First-principles data

AcRePO in P4/nmm was studied in r2SCAN meta-GGA, where its N(E$_F$) including spin-orbit coupling equals 0.35 per eV per atom.

Ti$_5$TaRh$_4$ in P4/mmm was studied in r2SCAN meta-GGA, where its N(E$_F$) including spin-orbit coupling equals 0.92 per eV per atom and its cohesive energy per atom with spin-orbit coupling (SOC) equals 5.83 eV/atom.